r2SCAN gives Pd3Ag2Bi (Cmmm, No. 65) (on the lattice of Pd3Ag2Sn) a calculated energy band gap of 0.00 eV.
HSE06 predicts that K2MgCoH6 (P-3m1, No. 164) has a calculated energy band gap of 0.00 eV.
WC gives Pb2Te3 (P1, No. 1) a calculated energy band gap of 0.54 eV.
r2SCAN predicts that IrCo4 (C2/m, No. 12) has a calculated energy band gap of 0.00 eV.
WC gives LuVN2 (P63/mmc, No. 194) (on the lattice of LuNbN2) (remark: doubtful: the gap is so narrow that the bands may be crossed or inverted) a calculated energy band gap of 0.11 eV.
rev-vdW-DF2 gives ZrNbMn4 (F-43m) (spins up-up-down-down) a calculated energy band gap of 0.00 eV.
revTPSS predicts that K2PdSe2 (Cmc21, No. 36) (on the lattice of K2PdS2) has a calculated energy band gap of 1.17 eV.
evGW0@r2SCAN gives BiAs3Se6 (P21/m) (-1.5% biaxial strain in the (001) plane) a calculated energy band gap of 1.00 eV.
OFR2 gives Mn3Co5 (Pmm2, No. 25) (remark: doubtful) a calculated energy band gap of 0.00 eV.
r2SCAN predicts that AlV4Mo5 (P4/mmm, No. 123) has a calculated energy band gap of 0.00 eV.
HSE06 predicts that CrPd2Ag (P4/mmm, No. 123) (at 16 GPa) has a calculated energy band gap of 0.00 eV.
HSE06 gives Pb3ZrTiRuO9 (Amm2, No. 38) (-1.2% biaxial strain in the (100) plane) a calculated energy band gap of 0.00 eV.